DFT results

According to r²SCAN, from the optical spectrum, Sc6SbSe5 (C2/m) has an ωp,intra of 4.04 eV. At the r²SCAN, from the optical spectrum level, Sm3Ge2Si2 (Immm) shows an ωp,intra of 3.17 eV. According to r²SCAN, from the optical spectrum, Sc3Bi2Se (Fddd) has an ωp,intra of 3.17 eV. At the r²SCAN, from the optical spectrum level, Fe8Al3 (R-3m) shows an ωp,intra of 5.85 eV.